First-principles data

Formula, Symmetry, Method, Formation energy from the elements [eV per atom]
TlCu3Br8, "Pm, no. 6", r²SCAN+U+rVV10, -0.45
La3PtAg, "P-1, no. 2", r2SCAN meta-GGA, -0.60
C4H8Br4STe, "P-1, no. 2", r²SCAN+rVV10, -0.23
Y2Au2GeSi, P3m1, r2SCAN meta-GGA, -0.91